ZnPd11Ni4Se2 [Pmmm] was studied in r2SCAN meta-GGA (remark: the magnetic order is undecided), where its magnetic moment equals 0.00 μB per atom.